Calculated properties

formula & space group & case & functional & remark & result \\
\hline
Rh2Ni3 & #71 & - & DFT (r2SCAN) & metallic, and in good metals electrons carry most of the heat & B/G ratio 2.17; longitudinal sound velocity vL 5.93 km s⁻¹; sound velocity vT (shear mode) 3.17 km s⁻¹; mean acoustic wave velocity 3.54 km s⁻¹; Debye temperature (ΘD) 460 K; minimum phonon thermal conductivity 1.3 W/m·K \\
BiAuTi6 & #200 & - & DFT (r2SCAN) & - & Fermi-level density of states 0.72 per eV per atom \\
Ta3Nb4Sn & P4/mmm & 119Sn Mössbauer spectrum & DFT (r2SCAN) & - & δ(Sn) relative to CaSnO3 or SnO2 1.40 mm/s; Sn Mössbauer ΔEQ -0.16 mm/s; Vzz(Sn) 1.98 ×10²¹ V/m²; asymmetry parameter of the electric field gradient at Sn 0.00 \\
ZnZr2ScO & #123 & - & DFT (r2SCAN) & - & mean atomic volume 16.9 Å³ per atom \\
Fe2CaSi2 & #139 & - & DFT (r2SCAN) & - & G-modulus 67.1 GPa; modulus of elasticity in tension 162 GPa; transverse contraction ratio 0.21; crystal density 4.37 g/cm³; bulk modulus under hydrostatic loading 93.5 GPa; universal anisotropy factor AU 0.25 \\
Sr3Pd2Au3 & Cmcm & - & DFT (r2SCAN) & - & average Bader volume of Sr 19.7 Å^3; average Bader volume of Pd 26.8 Å^3; average Bader volume of Au 31.6 Å^3 \\
Au2Er & #139 & - & DFT (r2SCAN) & - & ρλ product along the least favorable axis 16.5 ×10⁻¹⁶ Ω m² \\
Ag5AsO4Se & #129 & - & DFT (r2SCAN) & - & elastic tensor component C11 83.9 GPa; elastic tensor component C12 51.1 GPa; elastic tensor component C13 55.7 GPa; elastic tensor component C33 90.5 GPa; elastic tensor component C44 21.8 GPa; elastic tensor component C66 27.1 GPa \\
NaCsSb2 & #62 & - & r2SCAN+rVV10 & - & mean net atomic charge of Cs from Bader analysis 0.69 e; mean net atomic charge of Na from Bader analysis 0.81 e; mean net atomic charge of Sb from Bader analysis -0.75 e \\
AlCuY2 & #225 & - & DFT (r2SCAN) & - & G-modulus 35.6 GPa; modulus of elasticity in tension 91.2 GPa; transverse contraction ratio 0.28; crystal density 4.91 g/cm³; bulk modulus under hydrostatic loading 69.7 GPa; universal anisotropy factor AU 0.37 \\
SnAl6Ga12 & #166 & - & DFT (r2SCAN) & - & ε″ (interband, 3 eV) 10; ε″ (interband, 5 eV) 2.4 \\
AgCs2Sb & #63 & - & r2SCAN+rVV10 & - & Vzz(Sb) -10.3 ×10²¹ V/m²; asymmetry parameter of the electric field gradient at Sb 0.62; modulus of the antimony nuclear quadrupole coupling e²Qq/h 135 MHz; position of the highest-frequency peak in the antimony NQR spectrum 38.2 MHz \\
PdRu2Y3 & #123 & - & DFT (r2SCAN) & - & bulk modulus B0 111 GPa \\
BaSrCuZn & R3m & - & r2SCAN+rVV10 & - & elastic tensor component C11 39.0 GPa; elastic tensor component C12 20.4 GPa; elastic tensor component C13 9.9 GPa; elastic tensor component C33 25.5 GPa; elastic tensor component C44 4.7 GPa; elastic tensor component C14 1.9 GPa \\
La2Ni12P7 & P-6 & - & DFT (r2SCAN) & - & Fermi-level density of states 0.44 per eV per atom \\
Sn2Ca2S5 & #36 & - & r2SCAN+rVV10 & - & energy separation between the two highest valence bands 0.00 eV \\
Ni8CoFe2 & #12 & - & DFT (r2SCAN) & - & G-modulus 99.6 GPa; modulus of elasticity in tension 258 GPa; transverse contraction ratio 0.30; crystal density 8.98 g/cm³; bulk modulus under hydrostatic loading 212 GPa; universal anisotropy factor AU 1.2 \\
FrLiSO3·2H2O & #8 & - & DFT (r2SCAN) & - & Vzz(S) -19.9 ×10²¹ V/m²; asymmetry parameter of the electric field gradient at S 0.02; modulus of the sulfur nuclear quadrupole coupling e²Qq/h 33.4 MHz; position of the highest-frequency peak in the sulfur NQR spectrum 16.7 MHz \\
YLa2K3S6 & #12 & - & r2SCAN+rVV10 & - & average Bader volume of K 21.2 Å^3; average Bader volume of La 21.3 Å^3; average Bader volume of Y 14.8 Å^3; average Bader volume of S 35.1 Å^3 \\
BaTiGe3O9 & P-6c2 & - & DFT (r2SCAN) & - & energy separation between the two highest valence bands 0.04 eV \\
CrMn2NaF8 & #65 & - & r2SCAN+U & - & effective electron mass in the b direction 1.1 m₀; electron effective mass along a 4.3 m₀; me*[001] 10 m₀ \\
ScCu2Sb2O4Se2 & #139 & - & r2SCAN+rVV10 & - & L* 62; CIELAB a* (+ red, − green) 1; color parameter b* 1; chroma (C*ab) 2 \\
SrCa2LaSe4 & P2/m & - & r2SCAN+rVV10 & - & Vzz(Sr) -0.63 ×10²¹ V/m²; asymmetry parameter of the electric field gradient at Sr 0.07; modulus of the strontium nuclear quadrupole coupling e²Qq/h 4.67 MHz; position of the highest-frequency peak in the strontium NQR spectrum 0.778 MHz; Vzz(La) -1.32 ×10²¹ V/m²; asymmetry parameter of the electric field gradient at La 0.29 \\
12R-Ru3ZrBa4O12 & - & - & DFT (r2SCAN) & - & per-atom electron population of the occupied O(2p) states 5.0; occupied O 2p band centre relative to the VBM -3.83 eV \\